Task: estimate the DFT (r2SCAN) result for interstitial C in iridium (Fm3̄m) (CH₄ and H₂ partial pressures of 1 bar each, compound formation neglected) (remark: this method missed its lab check on heats of solution).
Answer: common logarithm of the equilibrium C-to-host atom ratio in solid solution at 100 °C -44.9, common logarithm of the equilibrium C-to-host atom ratio in solid solution at 400 °C -22.6 and common logarithm of the equilibrium C-to-host atom ratio in solid solution at 800 °C -12.0

Q: What does r2SCAN+rVV10//rev-vdW-DF2 give for the reaction AlH2(N(CH3)2)* → AlH(N(CH3)2)* + H* on Al/Ir-terminated IrAl(110) (remark: the same calculation in rev-vdW-DF2 missed its lab check)?
A: The transition-state energy referenced to the vapour-phase reactant is -4.13 eV.

Q: What does ωB97X-D3(BJ) give for the product complex of the gas-phase reaction CoCp(CO)2 + Si(CH3)(OSiH3)3 → Co(CH3)(CO)2 + Si(OSiH3)3(cyclo[CHCHCHCHCH]) (singlet; second reactant: a molecular model of a methyl; surface modeled: a low-k organosilicate)?
A: The d(Si–C) for the bond formed by the reaction is 1.86 Å and the Mayer bond order of the Si–C bond formed in the reaction is 1.06.

Q: What does B2GP-PLYP-D3(BJ)//ωB97X-D3(BJ) give for the gas-phase dissociative electron attachment e⁻ + NiOCl → NiCl + O⁻ (remark: not checked against measurements; spin-contaminated; an electronic state is unsure)?
A: The thermodynamic threshold energy at 0 K is 2.24 eV.